| Formula | Case | Functional | Result |
|---|---|---|---|
| gaseous As(tBu)Cl2 | - | PBE0-D3(BJ) | As-C distance (centre to ligand) 1.994 Å; As-Cl distance (centre to ligand) 2.186 Å; intrinsic atomic orbital charge on the central As 0.69 e; Bader charge on the central As 1.15 e |
| gaseous AsMeCl2 | - | PBE0-D3(BJ) | As-C distance (centre to ligand) 1.947 Å; As-Cl distance (centre to ligand) 2.184 Å; intrinsic atomic orbital charge on the central As 0.75 e; Bader charge on the central As 1.22 e |
| gaseous As(iPr)Cl2 | name: dichloro(isopropyl)arsine | ωB97X-D3(BJ) | As-C distance (center to ligand) 1.961 Å; As-Cl distance (center to ligand) 2.176 Å; C-As-Cl angle 98 degrees; Cl-As-Cl angle 100 degrees |
| gaseous As(vinyl)⁻ | doublet, anion of: vinylarsenic | ωB97X-D3(BJ) | As-C distance (center to ligand) 1.913 Å |